{"formula": "In2Zn2Mg2Sr(11-20) surface", "sg": "R-3m", "case": "9.2-Å-thick slab", "xc": "r²SCAN+D3(BJ)+SOC", "work function [eV]": 3.79}